Simulation summary

DFT (r2SCAN) predicts that rhombohedral Sc4AgGa2In (No. 166) (pressurized to 4 GPa) has a ΔV/V0 of -4.339 %.